Calculations on the reaction Ni(CO)4* → Ni(CO)3* + CO* on Al-terminated Ni2Al3(10-11) with rev-vdW-DF2 yield a Ni-C distance in the transition state (breaking bond) of 2.79 Å, a magnitude of the transition state's imaginary frequency (rigid slab) of 38 cm-1, a net Bader charge on the adsorbate in the transition state of -6.00 e and a zero-point correction to the forward barrier of -0.03 eV.

Calculations on Ni(cyclo[CCHCHCHCH])(NO)* → Ni(NO)* + cyclo[CCHCHCHCH]* on Al-terminated NiAl(100) with rev-vdW-DF2 (remark: a lower path, on which other bonds change too, may exist) yield a Ni-C distance in the transition state (breaking bond) of 2.68 Å, a magnitude of the transition state's imaginary frequency (rigid slab) of 47 cm-1, a net Bader charge on the adsorbate in the transition state of -3.74 e and a zero-point correction to the forward barrier of -0.03 eV.